Q: What does r2SCAN give for LaAu4In (space group F-43m)?
A: The reflectance (λ = 450 nm) is 58 %, the reflectance (λ = 550 nm) is 58 %, the reflectance (λ = 633 nm) is 66 % and the reflectance (λ = 650 nm) is 67 %.

Q: What does r2SCAN give for Y2TiIr3Si4 (space group P-4m2)?
A: The reflectance (λ = 450 nm) is 44 %, the reflectance (λ = 550 nm) is 47 %, the reflectance (λ = 633 nm) is 56 % and the reflectance (λ = 650 nm) is 57 %.

Q: What does r2SCAN give for K6Au2HgO (space group C2/m)?
A: The reflectance (λ = 450 nm) is 23 %, the reflectance (λ = 550 nm) is 18 %, the reflectance (λ = 633 nm) is 20 % and the reflectance (λ = 650 nm) is 20 %.

Q: What does r2SCAN give for Y2AuSi (space group Amm2)?
A: The reflectance (λ = 450 nm) is 47 %, the reflectance (λ = 550 nm) is 48 %, the reflectance (λ = 633 nm) is 51 % and the reflectance (λ = 650 nm) is 50 %.

Q: What does r2SCAN give for Y2IrPdC (space group P4/mmm)?
A: The reflectance (λ = 450 nm) is 38 %, the reflectance (λ = 550 nm) is 44 %, the reflectance (λ = 633 nm) is 47 % and the reflectance (λ = 650 nm) is 48 %.

Q: What does r2SCAN give for TiCuGeSi (space group P4/nmm)?
A: The reflectance (λ = 450 nm) is 48 %, the reflectance (λ = 550 nm) is 53 %, the reflectance (λ = 633 nm) is 55 % and the reflectance (λ = 650 nm) is 56 %.

Task: estimate the r2SCAN result for Ca4MgRh (space group C2/c).
Answer: reflectance (λ = 450 nm) 50 %, reflectance (λ = 550 nm) 59 %, reflectance (λ = 633 nm) 67 % and reflectance (λ = 650 nm) 68 %

Q: What does r2SCAN+rVV10 give for AgSb2TeS3 (space group R-3m)?
A: The reflectance (λ = 450 nm) is 44 %, the reflectance (λ = 550 nm) is 41 %, the reflectance (λ = 633 nm) is 40 % and the reflectance (λ = 650 nm) is 39 %.

Q: What does r2SCAN give for YMgAu4 (space group C2/m)?
A: The reflectance (λ = 450 nm) is 47 %, the reflectance (λ = 550 nm) is 63 %, the reflectance (λ = 633 nm) is 62 % and the reflectance (λ = 650 nm) is 60 %.

Q: What does r2SCAN give for Zr3PtCu2Al3 (space group P-62m)?
A: The reflectance (λ = 450 nm) is 52 %, the reflectance (λ = 550 nm) is 53 %, the reflectance (λ = 633 nm) is 54 % and the reflectance (λ = 650 nm) is 54 %.

Q: What does r2SCAN give for Nb12Pd3In (space group Pmmm)?
A: The reflectance (λ = 450 nm) is 65 %, the reflectance (λ = 550 nm) is 65 %, the reflectance (λ = 633 nm) is 65 % and the reflectance (λ = 650 nm) is 66 %.

Task: estimate the r2SCAN result for ScPd2Si3 (space group C2/m).
Answer: reflectance (λ = 450 nm) 46 %, reflectance (λ = 550 nm) 49 %, reflectance (λ = 633 nm) 51 % and reflectance (λ = 650 nm) 51 %